Computed values

DFT (PBEsol) run on SbNbC2, 2D form finished: mean distance to the closest neighbouring atom = 2.083 Å, thickness between the outermost atoms = 3.641 Å, cell parameter a = 3.375 Å, average distance from the Nb site to its 4 nearest neighbors = 2.036 Å
DFT-LDA run on HfSnGe2O8 [Cmm2], -2.4% biaxial strain in the (010) plane finished: harmonic mean of the directional hole effective masses = 1.633 m0
DFT (r2SCAN) run on Cd3S2Se [P-3m1], +1.5% biaxial strain in the (10-10) plane, other dimensions held (remark: doubtful: it includes the strain energy of another functional's geometry) finished: E_strained − E_unstrained = -2.601 meV/atom
SevenNet-0 (machine-learned potential) run on WMo2CrN4 [P-3m1] finished: Voigt–Reuss–Hill shear modulus = 84.04 GPa, Young's modulus E in the Hill approximation = 231.4 GPa, C11 = 443.2 GPa, C12 = 292.7 GPa, C13 = 185.2 GPa, C33 = 607.4 GPa
DFT (PBEsol) run on ordered InGa0.5Al0.5S3 [No. 187], at 2 gigapascals finished: ΔV/V0 = -2.218 %
PET-OMat-S+D3(BJ) (machine-learned potential) run on CdSiMoO6 [No. 149], +3.6% strain along [1-100], no Poisson relaxation finished: E_strained − E_unstrained = 12.74 meV/atom, axial stress under uniaxial loading (tensile positive) = 9.633 GPa
DFT (PBEsol) run on high tridymite (silicon dioxide) finished: electron effective mass m* = 0.58 m0; vs observed: SiO2 (amorphous): electron mass 0.5 m_e (film, tunnelling effective mass, thermally grown thin oxide, Fowler-Nordheim tunnelling)
GW (G0W0@PBE) run on lithium bromide (LiBr) [No. 225], same cell size and shape as LiCl finished: calculated Eg = 7.85 eV; vs observed: unstrained LiBr (NaCl structure, Fm-3m): band gap 7.95 eV
DFT (r2SCAN) run on NiFePBr, sheet, +1.6% uniaxial strain in its plane, at right angles to a shortest lattice vector finished: near-Fermi-level density of states (DOS, window half-width ≈ 0.2 eV) = 0.541 states/eV per atom, E_strained − E_unstrained = 1.890 meV/atom, σ2D (uniaxial, tensile positive) = 1.068 N/m
PET-MAD-S 1.6 (machine-learned potential) run on Cu2FCl [No. 123] finished: atomic volume = 13.9 Å³/atom
DFT (PBEsol) run on Zr2SrPbO6 [No. 38], same cell size and shape as BaSrZr2O6 (remark: doubtful) finished: harmonic mean of the directional hole effective masses = 1.832 m0
SevenNet-0 (machine-learned potential) run on B2 MgAu [Pm-3m] finished: Voigt–Reuss–Hill shear modulus = 11.86 GPa, Young's modulus E in the Hill approximation = 33.94 GPa, C11 = 85.57 GPa, C12 = 80.63 GPa, C44 = 28.75 GPa
DFT (PBEsol) run on ordered Mg0.25Zn0.75S0.75Se0.25 [No. 160] finished: cell parameter a = 3.887 Å, unit cell dimension c = 38.18 Å, density ρ = 3.945 g/cc, mean distance to the closest neighbouring atom = 2.352 Å, shortest center-to-vertex distance in the Se coordination polyhedron = 2.411 Å, distance from Se to its farthest first-shell neighbor = 2.438 Å
DFT (PBEsol) run on ordered In0.75Ga0.25S, 2D form, same cell size and shape as In3GaSe4 (remark: doubtful) finished: CBM depth below vacuum = 4.99 eV
DFT (PBE) run on ordered NiSe0.5S0.5 [No. 187], uniaxial strain ε = +3% along [1-100] finished: atomic volume = 14.5 Å³/atom
SCAN run on Sn2Ru [No. 140] finished: near-Fermi-level density of states (DOS, window half-width ≈ 0.2 eV) = 0.597 states/eV per atom